Within DFT-PBE, Pr2Co9B6 in R-3m is found to have an energy of formation of -0.32 eV/atom.
Within r2SCAN+rVV10, TlAgHgTeSe in Cmc21 is found to have an energy of formation of -0.23 eV/atom.